Calculated properties

[LAK] Pt4Al5Ge in Cmmm: density of states N(E) averaged over approximately E_F ± 0.2 eV = 0.272 states/eV per atom
[r²SCAN] LiCu4In in F-43m: density of states N(E) averaged over approximately E_F ± 0.2 eV = 0.418 states/eV per atom
[PBEsol] Nb2TiGe2 in No. 127: density of states N(E) averaged over approximately E_F ± 0.2 eV = 0.346 states/eV per atom
[r2SCAN+SOC] L10 NiFe in P4/mmm: density of states N(E) averaged over approximately E_F ± 0.2 eV = 0.565 states/eV per atom, highest spin moment of any atom = 2.846 μ_B, maximum on-site orbital magnetic moment (absolute value) = 0.041 μ_B; vs experiment: Fe0.5Ni0.5 (alloy, Fm-3m): ordered moment 2.6 μB (for Fe, neutron diffraction and magnetometry)
[BEEF-vdW] Pt6CrV in No. 123, -0.75% (001) biaxial strain: density of states N(E) averaged over approximately E_F ± 0.2 eV = 1.014 states/eV per atom, spin polarization near the Fermi level = 51.54 %, highest spin moment of any atom = 3.154 μ_B, strain-induced change in total energy = 1.688 meV atom⁻¹, ⟨σ_∥⟩ (tension positive) = -2.335 GPa
[PBEsol] Ga5Cu3Ru in No. 119, fixed RuCu3Al5 cell: density of states N(E) averaged over approximately E_F ± 0.2 eV = 0.461 states/eV per atom
[PBEsol] BaSrIrMg in R3m, -1.2% biaxial strain in the (0001) plane: density of states N(E) averaged over approximately E_F ± 0.2 eV = 0.789 states/eV per atom, strain-induced change in total energy = 2.678 meV atom⁻¹, ⟨σ_∥⟩ (tension positive) = -1.018 GPa
[WC] CoMn in No. 221, uniaxially strained by +1.5% along [001]: density of states N(E) averaged over approximately E_F ± 0.2 eV = 0.888 states/eV per atom, ⟨v_F⟩ = 3.215 10⁵ m/s, spin polarization near the Fermi level = 81.18 %, highest spin moment of any atom = 2.691 μ_B
[PBEsol] MoNb5Si2 in No. 115: density of states N(E) averaged over approximately E_F ± 0.2 eV = 0.976 states/eV per atom
[PBEsol] Ag2AuPd in No. 164: density of states N(E) averaged over approximately E_F ± 0.2 eV = 0.329 states/eV per atom, ⟨v_F⟩ = 7.002 10⁵ m/s
[PBEsol] Hg2GeSiAs4 in No. 42 (remark: doubtful: it relaxed to a cell whose proportions differ from the given one's by over 8%): density of states N(E) averaged over approximately E_F ± 0.2 eV = 0.229 states/eV per atom
[WC] SnTe in Pm-3m: density of states N(E) averaged over approximately E_F ± 0.2 eV = 0.699 states/eV per atom, ⟨v_F⟩ = 8.123 10⁵ m/s
[vdW-DF] In2Se3 in R-3m, on the lattice of In2S3: density of states N(E) averaged over approximately E_F ± 0.2 eV = 0.142 states/eV per atom
[r²SCAN] Bi2NiHf6 in No. 189: density of states N(E) averaged over approximately E_F ± 0.2 eV = 0.570 states/eV per atom
[r²SCAN] In4C3 in R-3m: density of states N(E) averaged over approximately E_F ± 0.2 eV = 0.026 states/eV per atom, G_VRH = 59.65 GPa, aggregate Young's modulus Y (VRH) = 151.1 GPa, C11 = 207.0 GPa, C12 = 91.12 GPa, C13 = 54.82 GPa
[rev-vdW-DF2] MnTe2 in No. 64, +0.8% (001) biaxial strain: density of states N(E) averaged over approximately E_F ± 0.2 eV = 0.742 states/eV per atom, spin polarization near the Fermi level = -16.87 %, highest spin moment of any atom = 2.937 μ_B, MAE per atom (> 0 for easy axis) = 0.782 meV atom⁻¹, K_u = 4.857 MJ/m³, orbital moment m_orb of the most strongly magnetic element = 0.073 μ_B; vs experiment: unstrained MnTe2 (pyrite, Pa-3): ordered moment 5 μB (for Mn)